First-principles data

With r2SCAN, we obtain for Sc4BiAs2 [Cmcm] an absorption of a small sphere in water (400 to 700 nm) of 12 μm²/μm³ and an absorption of a small sphere in water (700 to 1350 nm) of 7.0 μm²/μm³.